DFT results

perovskite potassium nickel trifluoride (No. 221) was studied in WC, where its net moment equals 0.0 μB per atom. Within SevenNet-0 (machine-learned potential), AgCu3V6 (No. 38) ((100)-plane biaxial strain: +2%, cell clamped out of plane) (remark: doubtful: it relaxed to a cell whose proportions differ from the given one's by over 8%) is found to have an energy relative to the unstrained cell of 11.75 meV/atom and a mean in-plane stress, positive in tension of 6.287 GPa. C7H3F2As (P21/m) was studied in rVV10, where its volume equals 13 Å³ per atom. Within MACE-MPA-0 (machine-learned potential), Rh2UGe2 (No. 139) ([100] axis strained uniaxially by +1.6%) is found to have an energy relative to the unstrained cell of 1.880 meV/atom and a uniaxial stress, positive in tension of 2.139 GPa. Nb4MnRu (Pmma) was studied in MACE-MPA-0 (machine-learned potential), where its energy of formation equals -0.1 eV per atom. Within mBEEF, TiV2Si2C5 (No. 156) (-0.5% (0001) biaxial strain) is found to have a volume of 11 Å³ per atom. PbPd7 (No. 225) (same cell size and shape as Ag7Pb) was studied in DFT (LDA), where its density of states within about 0.2 eV of the Fermi level equals 1.491 states/eV per atom, its shear modulus (Hill average) equals 23.18 GPa, its Young's modulus (Hill average) equals 63.92 GPa, its elastic constant C11 equals 106.9 GPa, its elastic constant C12 equals 78.54 GPa and its elastic constant C44 equals 32.18 GPa. Within WC, Ni2PdB (No. 63) ((001)-plane biaxial strain: +1%, cell clamped out of plane) is found to have a density of states within about 0.2 eV of the Fermi level of 0.659 states/eV per atom. lithium nitride (Li3N) (No. 63) was studied in PET-OMAD-S (machine-learned potential), where its energy relative to the Pm-3m structure equals -15.67 meV/atom. Within DFT-PBEsol, Mn5Co6Si (Immm) is found to have a density of states within about 0.4 eV of the Fermi level of 0.653 states/eV per atom, a spin polarisation near the Fermi level of 74.27 % and a largest spin moment on one atom of 2.803 μB. trizinc diantimonide (Zn3Sb2) (No. 12) (+2.4% (010) biaxial strain) was studied in DFT (LDA), where its energy relative to the unstrained cell equals 9.246 meV/atom and its mean in-plane stress, positive in tension equals 2.629 GPa. Within r2SCAN+rVV10, Ru4Ag2CuNi5 (Cm) (Cm order with 44% unlike pairs) is found to have a density of states within about 0.4 eV of the Fermi level of 0.784 states/eV per atom, a spin polarisation near the Fermi level of -22.79 % and a largest spin moment on one atom of 1.732 μB. Within PET-OMat-S (machine-learned potential), Li2NaCs2Br5 (No. 2) is found to have a shear modulus (Hill average) of 3.89 GPa, a Young's modulus (Hill average) of 10.04 GPa, a highest zone-centre vibration of the computed cell of 350.8 cm⁻¹, an energy relative to the C2/m order of 27.33 meV/atom, a Poisson's ratio (Hill average) of 0.290 and a longitudinal speed of sound in a polycrystal of 2.036 km/s. A sheet of ZrS2 was studied in DFT-HSE06, where its calculated band gap equals 2.1 eV. zincblende tin telluride was studied in DFT-r2SCAN, where its energy of formation equals 0.0 eV per atom. In the lab, SnTe (Fm-3m) shows a formation enthalpy of -60.67 kJ/mol. Within MS-B86bl, PbTi3O (No. 221) is found to have a density of states within about 0.2 eV of the Fermi level of 0.765 states/eV per atom, a spin polarisation near the Fermi level of -5.87 % and a largest spin moment on one atom of 0.952 μB.